Calculations on polar orthorhombic (Pca21) Hf0.5Zr0.5O2 with La on 6.25% of the cation sites and compensating vacancies on 1.56% of the O sites ((001) film at -3% biaxial strain, one quasi-random Hf15Zr15La2O63 cell, uniform polarization reversal with oxygen crossing the cation planes, through Pbcm) with r2SCAN+rVV10 (remark: this method missed its lab check; real films switch at far lower fields) yield a forward intrinsic coercive field (maximum-slope estimate from the switching path) of 19.0 MV/cm and a backward intrinsic coercive field (maximum-slope estimate from the switching path) of 16.5 MV/cm.